{"compound": "GeSi5", "space_group": "P3m1", "method": "GFN1-xTB (tight binding)", "elastic constant C44 [GPa]": 39.01, "Poisson's ratio (Hill average)": 0.275, "Vickers hardness (empirical estimate) [GPa]": 6.640, "longitudinal speed of sound in a polycrystal [km/s]": 7.323, "transverse speed of sound in a polycrystal [km/s]": 4.080, "elastic Debye temperature [K]": 480.4}